CdSiN2 in Pna2_1 was studied in HSE06, where its volume equals 11.8 Å³ per atom.
Al7Zn16Ag7Tl2Te32 in Cm was studied in HSEsol, where its calculated Eg equals 1.48 eV.
Within r2SCAN, the (001) face of Ga4In2Si3O15 in P2_1/m is found to have a specific surface energy of 0.58 J/m^2.
Within r2SCAN, GaHgCa2 in P2_1/m is found to have a ΔHf of -0.53 eV/atom.
Within r2SCAN, TaTi2ScZn2O10 in P2_1/c is found to have a net spin moment of 0.00 μB per atom.
TaHfLuN4 in P2_1 was studied in r2SCAN, where its B0 equals 212 GPa.
Within r2SCAN, a neutral N monovacancy in SnAl2In6ZnN10 in P1 is found to have a vacancy-induced Δμ_tot of 0.00 Bohr magnetons.
Within r2SCAN+U, Cr22KS36 in P-1 is found to have a ΔHf of -0.82 eV/atom.
Ba3HfO5 in I4/mcm was studied in r2SCAN, where its B0 equals 67 GPa.
Within r2SCAN+rVV10, a neutral B monovacancy in NiB36N36 in C2/m (B-rich) is found to have a formation enthalpy of 4.19 eV.
Substitutional Si on the P site in Al8Ga2As5P5 in P1 was studied in the study of a defect (r2SCAN, against HSE06's band edges), where its energy of formation of the defect with the Fermi energy at the gap centre, in the growth limit that favours it equals 0.88 eV.
The (100) face of PtTe5 in P2/m was studied in r2SCAN+rVV10, where its specific surface energy equals 0.40 J/m^2.